Simulation summary

dissociation equilibrium [Hg(NH3)(H2O)5]²⁺ ⇄ H⁺ + [Hg(NH3)(OH)(H2O)2]⁺ + 2 H2O in aqueous medium
functional: PBE0-D3(BJ)/SMD//B3LYP-D4 with 12 explicit outer waters
remark: the same calculation in ωB97M-V/SMD missed its lab check; the method's mean absolute error on like measurements is 2.2 log units
pKa value at 25 °C: 0.0